Formula; Space group; Method; Calculated band gap [eV]
LiCu₃HfTeS₃; No. 160; HSE06; 2.51
ordered Mg₀.₅Cd₀.₅SnAs₂; No. 82; HSEsol; 0.82
Bi₂GaTiVO₉; No. 8; HSE06; 2.78
nickel tungsten sulfide NiW₄S₈; No. 186; r²SCANh; 0.73
potassium copper nickel oxide K₂Cu₃Ni₆O₁₈; No. 63; r2SCAN; 0.29
Rh₂Ge₃Te₃; No. 148; HSE06; 0.72
strontium calcium tin telluride SrCa₂Sn₃Te₆; No. 164; HSE06+D3; 1.47
Zr₆CN; No. 163; HSE06; 0.00
potassium zinc arsenide K₄ZnAs₂; No. 166; HSE06; 1.43
Al₇TiV₇BO₂₈; No. 1; HSE06; 2.41
ordered In₀.₅Al₀.₅Cl₂; No. 52; HSE06; 5.18
ordered WTe₀.₅Se₁.₅; No. 187; G0W0 with spin-orbit coupling; 0.85